compound	space group	system	functional	adsorption energy of atomic hydrogen at the GGA-RPBE level [eV]
Zr3Si2As4(001) surface	No. 129	slab: large	RPBE	-0.23